compound & space group & system & method & remark & result \\
\hline
low-cristobalite SiO$_{2}$ (101) facet terminated by single silanols at 4.9/nm² & - & O atom (in CH3AlClO3; bonded to H and O; accepting an H bond from O, donating an H bond to O) of the adsorbed product of the step O-AlMeCl* + O3 → O-AlCl(CH2-OOOH)* (earlier: AlMe2Cl monomer binds at O-H and loses Me as CH4), surface coverage 0.61 nm⁻² & PBEsol ΔSCF on r²SCAN+rVV10 geometries & its lab check passed, but had no case like this; the product may have lower forms; less sure, as electrons probably drifted into a level that the hole pulls down & O 1s core-level binding energy (CLBE, from the surface's pre-adsorption vacuum level, aligned to one measured peak) 539.37 eV; O 1s chemical shift referenced to the substrate's own O 1s line 1.43 eV \\
Mg/Zr co-substituted wurtzite AlN with cation-site fractions of 16.7% Mg and 16.7% Zr & - & (0001) film, +2% biaxial strain, Al$_{32}$Mg$_{8}$Zr$_{8}$N$_{48}$ SQS cell, homogeneous polarization switching via the h-BN-like structure & r²SCAN+rVV10 & - & average displacement of the anions with respect to the cations 0.971 angstrom; mean effective charge of an anion over its switching displacement -3.05 e \\
amorphous GaZnO_x (Ga/Zn = 1/1) & - & Zn atom (bonded to 4 O; 3.89 Å from the defect) at an O vacancy holding one H (charge +1; as H on metal; the missing O was bonded to 1 Ga and 3 Zn; nearest metals Zn at 1.7 Å, Zn at 2.0 Å, Ga at 2.1 Å, Zn at 2.9 Å and Ga at 3.4 Å) & r2SCAN meta-GGA & such values missed their lab check; a learned potential made the glass & electric quadrupole interaction constant C_Q(⁶⁷Zn) 23.9 MHz; η (EFG) 0.45 \\
zinc oxide (ZnO) & - & Cu on the Zn site (Cu$_\text{Zn}$), total spin moment of 2 μB in the +1 charge state and 1 μB in the 0 charge state & HSE06 hybrid DFT & - & (0/+) level relative to the valence band maximum 0.18 eV; (0/+) level's depth below the conduction band minimum 2.36 eV \\
atomic B on F-precovered Ir(211) (14.6 F/nm²) & - & simulation cell of 1.09 nm² in the surface plane & rev-vdW-DF2 & the layer rearranges into a lower form than its reference; an adsorbed state may be short-lived; the layer has a lower arrangement that the search missed & total net Bader charge summed over the adsorbate atoms 0.41 e; ΔΦ (after minus before adsorption) 0.07 eV \\
gaseous SiCl2(OSiH3) & - & name: dichloro(siloxo)silicon & G0W0@ωB97X-D3(BJ)//ωB97X-D3(BJ) & not checked against measurements & binding energy of occupied level 13 counted down from the HOMO, degenerate levels counted once 17.3 eV; binding energy of occupied level 14 counted down from the HOMO, degenerate levels counted once 19.8 eV; binding energy of occupied level 15 counted down from the HOMO, degenerate levels counted once 25.4 eV; binding energy of occupied level 16 counted down from the HOMO, degenerate levels counted once 26.0 eV; binding energy of occupied level 17 counted down from the HOMO, degenerate levels counted once 31.6 eV \\
bare Rh(111) & - & band of the antisymmetric deformation of CH3 bonded to Al and Rh (one mode per cell) at the reacting site after the step AlMe3 → AlMe2* + Me*, 1.0 nm² cell & r²SCAN+rVV10 & not checked against measurements; the product may have lower forms & surface-normal component of the infrared intensity per cell 0.0 km/mol \\
reaction Sc(MeCp)3* → Sc(cyclo[C(CH2)CHCHCHCH])(MeCp)2* + H* on Al/Sc-terminated Al3Sc(111) precovered with 6.9 CH3 per nm² & - & simulation cell of 2.03 nm² in the surface plane & RPBE//rev-vdW-DF2 & the surface itself rearranges; the layer rearranges into a higher form than its reference, and a lower one may exist; the reactant is unbound in this method, so this means little & activation barrier relative to the adsorbed reactant 2.51 eV \\
m-HfO$_{2}$ & - & Sc on the Hf site paired with Ta on the Hf site (Sc$_\text{Hf}$–Ta$_\text{Hf}$), charge 0, atom: Ta with 7 O at 1.93 to 2.22 Å, part of the defect & PBEsol ΔSCF on r²SCAN geometries & such values missed their lab check, which had only other elements; the frozen core may make Ta's shifts 10 to 20% too large & Ta 4f core-level shift with respect to Ta_Hf in the +1 charge state -0.28 eV \\
bare (0001) surface of β-Si$_{3}$N$_{4}$ & - & band of the antisymmetric deformation of CH3 bonded to Si (mixed with the umbrella of CH3 bonded to N; 5 modes per cell) at the reacting site after the step SiMe3(NMe2) → SiMe3* + NMe2*, lateral cell size 1.5 nm² & r²SCAN+rVV10 & the product may have lower forms & portion of the band attributable to the stated motion 73 % \\
otherwise clean (110)-oriented AlSb surface & - & reaction H* + H* → H2(g) (recombinative desorption) at two top atoms that face each other across a trough (Al-H and Sb-H), 1.61 nm² slab cell & transition-state theory on ωB97M-V//r²SCAN+rVV10 & r2SCAN+rVV10 missed its lab check on barriers & log10 of k in 1/s for the activated step at a temperature of 400 °C 5.9; log10 of k in 1/s for the activated step at a temperature of 550 °C 7.2; log10 of k in 1/s for the activated step at a temperature of 700 °C 8.1 \\
gas-phase dissociation MnCp(CO)(NH3)⁻ (in loosely held pieces) → MnCp(CO)⁻ + NH3 & - & - & ωB97M-V//ωB97X-D3(BJ) & not checked against measurements; spin-contaminated & D(0 K) 0.28 eV \\
CH$_{3}$C(CH$_{2}$)NCH$_{2}$(ads) on the mixed Ni–Si termination of NiSi(010) (unit cell edges b < a < c) & - & - & rev-vdW-DF2 & this method missed its lab check & chemisorption or physisorption energy (negative if bound) -3.47 eV; energy of formation from CH$_{4}$(g), NH$_{3}$(g) and H$_{2}$(g) 2.04 eV \\
the aqueous cleavage of the Si-N bond of SiF3-NHSiH3 (a cluster model of silicon nitride) by OH⁻ & - & 2 further explicit waters, etchant at 1 mol/L, associative path & r²SCAN-D4/SMD//B3LYP-D4 & this method missed its lab check; ωB97M-V's Si-N barriers are far below those from measured etch rates & ΔG‡ at 25 °C (maximum rise in G from the reactants or any prior minimum) 49.3 kJ/mol; log10 of the pseudo-first-order Eyring rate constant per bond in s⁻¹ at 25 °C and 1 mol/L etchant 4.2 \\
BiSbTe$_{3}$ & P2/m, no. 10 & vanadium on the Bi site, alloy with an ordered atomic arrangement & r²SCAN+rVV10 with HSE06 band edges & an unsure finite-size correction; spin-orbit coupling matters here, and is left out; less sure for a partly filled d or f shell; this method missed its lab check & (−/0) level relative to the valence band maximum 0.11 eV; (−/0) level's depth below the conduction band minimum 0.50 eV \\
amorphous InZnO_x (In/Zn = 5/1) & - & O atom (bonded to 3 In; 2.69 Å from the defect) at interstitial H (charge -1; as H on metal; nearest metals Zn at 1.7 Å, In at 2.2 Å, In at 2.4 Å, Zn at 3.1 Å and In at 3.1 Å) & r2SCAN meta-GGA & such values missed their lab check; a learned potential made the glass; usually not the lowest form at this charge; includes a lasting rearrangement of the glass & nuclear quadrupole coupling constant C_Q of ¹⁷O 5.41 MHz; η (EFG) 0.26 \\
amorphous GaZnO_x (Ga/Zn = 5/1) & - & Ga atom (bonded to 5 O; to 6 O without the defect; 3.87 Å from the defect) at an O vacancy holding two H (charge +2; as one H on metal and a hydroxyl; the missing O was bonded to 3 Ga; nearest metals Ga at 1.8 Å, Ga at 1.8 Å, Ga at 2.5 Å, Ga at 3.3 Å and Ga at 3.4 Å) & r2SCAN meta-GGA & not checked against measurements; a learned potential made the glass; without the cell's charged background, about 0.2 eV higher per unit of positive charge; with the core hole its sign may differ & ΔE$_{B}$(Ga 1s, initial state) with respect to the pristine-film Ga average 0.56 eV; Ga 1s BE shift (initial state only, same atom, defective minus pristine) 0.29 eV \\
4H-SiC & P6$_{3}$mc, no. 186 & Ge on the Si site paired with O on the C site (Ge$_\text{Si}$–O$_\text{C}$), lowest formation energy configuration for each q & HSE06 hybrid DFT & not checked against measurements & lowest eigenvalue of the elastic dipole tensor in charge state 0 (positive for lattice expansion) -5.2 eV; second-largest principal component of the elastic dipole tensor for charge state 0 (positive if the defect expands the lattice) 7.0 eV; maximum eigenvalue of the elastic dipole tensor P$_{ij}$ for q = 0 (positive = expansive) 20.2 eV \\
the reaction Al(C2H5)3Cl* + NiCl* → Al(C2H5)2Cl* + Ni(C2H5)Cl* on Al-terminated Ni2Al3(10-11) & - & - & r²SCAN+rVV10//rev-vdW-DF2 & the same calculation in rev-vdW-DF2 missed its lab check & E$_{a}$ relative to separately adsorbed reactants 1.15 eV \\
Ir in place of one Al atom 4.2 Å below the Al/Ru-terminated RuAl(110) surface & - & - & BEEF-vdW on rescaled rev-vdW-DF2 geometries & the same calculation in rev-vdW-DF2 missed its lab check on pure metals & energy to replace one aluminum atom with iridium using the elemental solids as reservoirs 2.10 eV \\
free-standing Hf$_{0.5}$Zr$_{0.5}$O$_{2}$ slab (parent phase: tetragonal P42/nmc, orientation: (112), cation layers: 8) & - & 3.6 x 3.6 x 5.2 Å reference cell for hkl, interleaved Hf and Zr planes, top and bottom surfaces each with 1 HCl adsorbed per 37 Å² cell & r²SCAN on r²SCAN+rVV10 geometries & not checked against measurements & E$_{rel}$ of the parent crystal (reference: bulk monoclinic P21/c) 114.1 meV per cation \\
the gas-phase ligand exchange TiHF3 + SiH4 → TiH2F2 + SiH3F & - & - & transition-state theory with Eckart tunneling on r²SCAN-D4//ωB97X-D3(BJ) & not checked against measurements & log₁₀ of the second-order rate constant (cm³ molecule⁻¹ s⁻¹) in the infinite-pressure limit at 100 °C -25.2; log₁₀ of the second-order rate constant (cm³ molecule⁻¹ s⁻¹) in the infinite-pressure limit at 200 °C -22.6; log₁₀ of the second-order rate constant (cm³ molecule⁻¹ s⁻¹) in the infinite-pressure limit at 300 °C -20.8; log₁₀ of the second-order rate constant (cm³ molecule⁻¹ s⁻¹) in the infinite-pressure limit at 400 °C -19.6 \\
substitutional Ti on a Si site at the tetragonal MoSi$_{2}$(110)/β-Si$_{3}$N$_{4}$(0001) coincidence interface & - & 1 solute per 0.53 nm², 3:1 surface unit cell match, twist angle 29.9°, Si$_{3}$N$_{4}$ strain 3.1% and 2.8% & DFT (PBEsol) & not checked against measurements; an idealized interface, with no sites tried inside the Si3N4 & segregation energy at the most stable site, relative to a substitutional site in bulk MoSi$_{2}$ (negative = favorable segregation) -1.69 eV \\
Ge(100)-(2×1), with one OH and one H on each dimer, and every OH on the same side of the row & - & surface Ge atom (bonded to H and 3 Ge; 1.6 Å below the adsorbate-free surface's top heavy atom) beside reacted SiH2Cl2 (split into Cl2H2OSi (with OH from the slab, with no bond to the surface) and H (on Ge)), coverage 0.78 per nm² & HSE06 ΔSCF on r²SCAN+rVV10 geometries & its lab check passed, but had no case like this; a 3p hole stands in for the 3d one; other products may be lower & Ge 3d5/2 core-level binding energy (CLBE, from the surface's pre-adsorption vacuum level, aligned to one measured peak) 34.07 eV; Ge 3d5/2 chemical shift referenced to the substrate's own Ge 3d5/2 line 0.12 eV \\
hexagonal La$_{2}$O$_{3}$ & - & Ni on the La site (Ni$_\text{La}$), total spin moment of 1 μB in the -2 charge state and 0 μB in the -3 charge state & HSE06 hybrid DFT & it has rearranged away from the named sites; a lower electronic state was found; the carrier changes its orbital on the way; the host also self-traps holes; such barriers missed their lab check, and real ones can be far lower & Marcus barrier for hole capture in charge state -3 1.71 eV \\
gaseous Si(OMe)2(dmp) & - & name: (3-dimethylaminopropyl)dimethoxosilicon & ωB97M-V//ωB97X-D3(BJ) & not checked against measurements & first adiabatic ionization energy 3.51 eV \\
non-crystalline In$_{2}$O$_{3}$ & - & In atom (with a share of the trapped electrons; neighbours O at 2.16, 2.19, 2.24, 2.28 and 2.30 Å; nearest metal In at 3.06 Å; 2.09 Å from the defect) at an O vacancy with one H 2.8 Å away (charge -1; as H on metal; the missing O was bonded to 4 In; the metals nearest to the vacant site are In at 1.8 Å, In at 2.1 Å, In at 2.1 Å, In at 2.6 Å and In at 3.7 Å) & r2SCAN meta-GGA & such values missed their lab check, which had only other elements; a learned potential made the glass; it may ionize in a larger cell; metals trap two of the electrons, and in HSE06 such forms are almost never as stable as charge +1 & QCC C_Q for In-115 142 MHz; η (EFG) 0.62 \\
perovskite CaTiO3 with 1 Ba for Ca and 1 Hf for Ti in 8 formula units & - & one quasi-random cell, stress-free, space group P1 & DD-PBE0 on r²SCAN+rVV10 geometries & not checked against measurements & calculated energy band gap 4.12 eV \\
SnF$_{4}$ surface with (001) orientation & - & reaction SnBr2* + F* + HBr(g) → SnBr3* + HF(g) at a top Sn atom (originally bonded to 6 F), lateral cell area of 1.65 nm² & ωB97M-V//r²SCAN+rVV10 & not checked against measurements; a state may be metastable & ligand-uptake reaction energy 0.40 eV \\
non-crystalline Ga$_{2}$O$_{3}$ & - & Ga atom (bonded to 4 O; 3.60 Å from the defect) at an O vacancy (charge +2; the missing O was bonded to 3 Ga; nearest metals Ga at 1.9 Å, Ga at 2.2 Å, Ga at 2.9 Å, Ga at 3.0 Å and Ga at 3.2 Å) & r2SCAN meta-GGA & not checked against measurements; a learned potential made the glass; includes a lasting rearrangement of the glass; without the cell's charged background, about 0.2 eV higher per unit of positive charge; with the core hole its sign may differ & ΔE$_{B}$(Ga 1s, initial state) with respect to the pristine-film Ga average 0.20 eV; Ga 1s BE shift (initial state only, same atom, defective minus pristine) 0.07 eV \\
I transfer to the surface (SiH$_{2}$I$_{2}$* → SiH$_{2}$I* + I*) on the Si-terminated NiSi$_{2}$(111) slab with a preadsorbed Cl layer of 7.8 atoms nm⁻² & - & simulation cell of 1.15 nm² in the surface plane & rev-vdW-DF2 & not checked against measurements; the surface itself rearranges; the layer rearranges into a higher form than its reference, and a lower one may exist & surface reaction energy ΔE, each adsorbate in its own cell 1.82 eV \\
diamond(111), with one H on each top C atom, after replacing 13.7 H per nm² by Cl & - & lateral cell area of 0.88 nm² & r²SCAN+rVV10 & this coverage is unstable against its neighbours, or a lower structure was missed; this method missed its lab check on level shifts & HOMO level of the slab's upper half relative to vacuum -6.05 eV; E$_{CBM}$ − E$_{vac}$ for the slab's top half -4.36 eV \\